the AlH(CH3) adsorbate on the IrAl(110) slab with mixed Al–Ir termination and a pre-existing Al adlayer of 3.9 atoms/nm² (supercell area of 1.02 nm²) was studied in rev-vdW-DF2 (remark: this method missed its lab check on clean surfaces; an adsorbed state may be short-lived; a bond is so stretched that an adsorbate may be little more than its pieces; the clean surface was searched harder than the layer), where its E_ads − E_ads(clean surface), positive if weaker equals 1.11 eV.